gas-phase proton-transfer reaction Ta(OH)3F2 + H2O → Ta(OH)4F + HF | ωB97X-D3(BJ) | Ta-O distance (new bond in the first product) 1.91 Å | Ta-O Mayer bond order (new bond in the first product) 1.13 | Hirshfeld charge on the Ta in the first product 0.90 e | H-F distance (new bond in the second product) 0.93 Å | H-F Mayer bond order (new bond in the second product) 0.97
third intermediate in the aqueous cleavage of the Ta-O bond of TaO(OH)2-OTaO(OH)2 (a cluster model of Ta2O5) by HF2⁻ with NH4⁺, 3 further explicit waters, etchant at 1 mol/L, its parts already together, a path on which the metal first binds the new group; at this point: with the bond whole and a new group other than water on the metal | B3LYP-D4/C-PCM | Ta-O distance (bond to the leaving group) 2.100 Å
intermediate in the gas-phase ligand-exchange reaction TaH(CH3O)4 + BH3 → TaH2(CH3O)3 + BH2OCH3, singlet state, after bond formation but before bond cleavage | ωB97X-D3(BJ) | Ta-O distance (bond that the reaction breaks) 2.10 Å | Ta-O Mayer bond order (bond that the reaction breaks) 0.54 | B-H distance (bond that the reaction breaks) 1.28 Å | B-H Mayer bond order (bond that the reaction breaks) 0.66 | Ta-H distance (bond that the reaction forms) 2.04 Å | Ta-H Mayer bond order (bond that the reaction forms) 0.31
gas-phase protolysis TaCp(CO)4 + HCOOH → Ta(HCOO)(CO)4 + CpH | ωB97X-D3(BJ) | Ta-O distance (new bond in the first product) 2.21 Å | Ta-O Mayer bond order (new bond in the first product) 0.98 | Hirshfeld charge on the Ta in the first product 0.36 e | H-C distance (new bond in the second product) 1.11 Å | H-C Mayer bond order (new bond in the second product) 0.92
NbOI2-structured monolayer TaOCl2, energy-minimized from a polar starting model | r²SCAN+rVV10 (remark: not checked against measurements; it has no polar well) | Ta-O distance (Ta with 6 neighbors) 1.92 Å | shortest Ta-Cl distance (Ta with 6 neighbors) 2.44 Å | longest Ta-Cl distance (Ta with 6 neighbors) 2.52 Å